Computed values

formula & theory & remark & log10 k$_{des}$(200 °C) in s⁻¹ & log10 k$_{des}$(300 °C) in s⁻¹ & log10 k$_{des}$(400 °C) in s⁻¹ \\
\hline
MoOBr* on Mo(110) & detailed balance with unit sticking on r2SCAN+rVV10//rev-vdW-DF2 & the same calculation in rev-vdW-DF2 missed its lab check on binding energies & -45.5 & -34.3 & -26.5 \\
CH$_3$CH$_2$CH$_2$CH$_3$* on Ru(10$\bar{1}$1) & detailed balance with unit sticking on rev-vdW-DF2 & this method missed its lab check on binding energies & 9.7 & 10.7 & 11.4 \\